{"formula": "TiV5W2", "sg": "#139", "xc": "PBEsol", "density of states N(E) averaged over approximately EF ± 0.4 eV [states/eV per atom]": 1.381}
{"formula": "In2AlBAs4", "sg": "Amm2", "case": "Ge substituting for B, 1 in 4", "xc": "HSE06", "calculated maximum gap around the Fermi energy [eV]": 0.343, "calculated occupied-unoccupied gap [eV]": 0.000}
{"formula": "SrPtAs", "sg": "#109", "case": "Y(Sr), sublattice concentration 1/10", "xc": "TM", "density of states N(E) averaged over approximately EF ± 0.4 eV [states/eV per atom]": 0.391}
{"formula": "Sr4IrO6", "sg": "R-3c", "case": "Cl substituting for O, 8.33% Cl", "xc": "BLYP", "net magnetic moment of the simulation cell (spin only) [Bohr magnetons]": 1, "maximum local spin moment [Bohr magnetons]": 0.490}
{"formula": "Ba3Ag4Sn2 (010)", "sg": "#12", "case": "thickness t = 4.8 Å", "xc": "PBEsol", "density of states N(E) averaged over approximately EF ± 0.2 eV [states/eV per atom]": 0.625}
{"formula": "Nb3V2CN4", "sg": "#156", "case": "neutral v(Nb) (site 3 of 3), 40-atom host supercell", "xc": "LDA", "density of states N(E) averaged over approximately EF ± 0.4 eV [states/eV per atom]": 0.370}
{"formula": "Pd3Ni3Ag2Sn4", "sg": "#10", "case": "neutral V(Ni) (11-fold site), 24-atom host supercell", "xc": "PBEsol", "density of states N(E) averaged over approximately EF ± 0.4 eV [states/eV per atom]": 0.395}
{"formula": "LaAgSeTe (11-20)", "sg": "#166", "case": "thickness t = 9.5 Å", "xc": "SevenNet-0+D3(BJ) (machine-learned potential)", "specific surface energy [J m⁻²]": 0.7}
{"formula": "CrNbCN", "sg": "#160", "xc": "r2SCAN", "E_f [eV per atom]": -0.7}
{"formula": "HfSn3S6Se2", "sg": "#12", "case": "As(S) (next to 3 Sn), sublattice concentration 1/12", "xc": "N12", "net magnetic moment of the simulation cell (spin only) [Bohr magnetons]": 0.990, "maximum local spin moment [Bohr magnetons]": 0.210}
{"formula": "HfMoO4", "sg": "I41/amd", "case": "(110) surface, 5.3 Å film", "xc": "r²SCAN+D3(BJ)-ATM", "E_vac − E_VBM [eV]": 4.3}
{"formula": "MgSc2Hf", "sg": "R-3m", "xc": "LDA", "density of states N(E) averaged over approximately EF ± 0.4 eV [states/eV per atom]": 1.284}
{"formula": "CsAuTe", "case": "(001) slab, ~14 Å thick, outermost Cs replaced by K", "xc": "r2SCAN", "electron affinity χ [eV]": 2.6}
{"formula": "alpha-quartz GeO2 (10-11)", "case": "thickness t = 10.3 Å", "xc": "HISS", "electron affinity χ [eV]": 6.0}
{"formula": "spinel CuCo2O4", "case": "neutral F(i), 28-atom host supercell", "xc": "r2SCAN", "density of states N(E) averaged over approximately EF ± 0.4 eV [states/eV per atom]": 0.541, "spin polarization around the Fermi energy [%]": -40.31, "net magnetic moment of the simulation cell (spin only) [Bohr magnetons]": 2.998, "maximum local spin moment [Bohr magnetons]": 0.434}
{"formula": "RbCaSb", "case": "(100) film, about 11 Å thick, with Ba for the outermost Ca", "xc": "PBEsol", "electron affinity χ [eV]": 1.8}
{"formula": "ZrGeSSe3", "sg": "#36", "xc": "rVV10", "directionally averaged hole effective mass (harmonic mean) [m_0]": 0.510, "isotropic shear modulus μ (Hill approximation) [GPa]": 18.08, "VRH Young's modulus [GPa]": 45.37, "Poisson's ratio from the Hill-averaged bulk and shear moduli": 0.254}
{"formula": "PdNiIn3 (11-20)", "sg": "#164", "case": "thickness t = 8.9 Å", "xc": "rMS-RPBEl", "work function Φ [eV]": 4.2}
{"formula": "SrIrIn4", "sg": "Pmma", "case": "Zn substituting for In (next to 2 Ir), 1 in 16", "xc": "PBEsol", "density of states N(E) averaged over approximately EF ± 0.4 eV [states/eV per atom]": 0.357}
{"formula": "Zr2AlN (11-20)", "sg": "#166", "case": "thickness t = 6.4 Å", "xc": "PET-OMAD-S (machine-learned potential)", "specific surface energy [J m⁻²]": 2.0}
{"formula": "MgSiO3 post-perovskite", "sg": "#63", "case": "Mn(Si), sublattice concentration 1/6", "xc": "DD-RSH-CAM", "calculated maximum gap around the Fermi energy [eV]": 5.532, "calculated occupied-unoccupied gap [eV]": 5.532, "net magnetic moment of the simulation cell (spin only) [Bohr magnetons]": 3, "maximum local spin moment [Bohr magnetons]": 3.235, "expt.": "undoped MgSiO3 (enstatite, Pbca): band gap = 8.8 eV (300 K, normal-incidence specular reflectance)"}
{"formula": "RuIrCu", "case": "(101) film, about 10 Å thick, with Rh for the outermost Cu", "xc": "HISS", "density of states N(E) averaged over approximately EF ± 0.2 eV [states/eV per atom]": 0.643}
{"formula": "NbRh", "sg": "#123", "case": "Cu(Rh), sublattice concentration 1/16", "xc": "PBEsol", "remark": "doubtful", "substitution energy [eV]": 0.9}
{"formula": "Sr2Sb2Te (101)", "sg": "#139", "case": "thickness t = 16.6 Å", "xc": "MS0", "remark": "doubtful: it includes the strain energy of another functional's geometry", "specific surface energy [J m⁻²]": 0.4}